Calculated properties

formula	space group	case	method	remark	energy of substitution [eV]
ScCuZrSe4	Imma	Cd substituting for Sc, 1 in 4	PBEsol	-	3.88
hexagonal ZnTe	P6_422, #181	Pt_{Zn} center, sublattice concentration 1/12	PBEsol	doubtful	1.04